Computed values

The etch step (*O)2SiF2 + NH3(g) → (*O)SiF2(NH2) + *OH (NH3 breaking the Si-O back bond; once the site has reacted with 1 HF) on α-cristobalite SiO2(101) with 4.9 single silanols per nm² (1.63 nm² cell) was studied in HSE06-D3(BJ)//r2SCAN+rVV10, where its computed gap of the thin slab with its surface states (before the step) equals 7.72 eV, its highest occupied level of the slab (before the step, relative to vacuum) equals -9.16 eV, its lowest unoccupied level of the slab (before the step, relative to vacuum) equals -1.44 eV, its computed gap of the thin slab with its surface states (at the transition state) equals 7.67 eV and its computed gap of the thin slab with its surface states (with the products adsorbed) equals 7.12 eV.